With rev-vdW-DF2, we obtain for cobalt interstitial embedded in the layer of an unsupported 2H-WSe2 monolayer (remark: the same atoms are lower as another defect; such values missed their lab check) a transition level above valence band (+1/0) of 0.04 eV, a transition level below conduction band (+1/0) of 1.55 eV, a transition level relative to the vacuum level (+1/0) of -5.27 eV, a transition level above valence band (0/-1) of 0.77 eV, a transition level below conduction band (0/-1) of 0.83 eV and a transition level relative to the vacuum level (0/-1) of -4.54 eV.
With rev-vdW-DF2, we obtain for HCOO(ads) on Ni(111) (slab area 0.85 × 10⁻¹⁴ cm² per cell) a work function (8.3 per nm²) of 5.01 eV, a mean Bader charge per adsorbate (8.3 per nm²) of -0.55 e, a work function (9.4 per nm²) of 5.78 eV and a mean Bader charge per adsorbate (9.4 per nm²) of -0.55 e.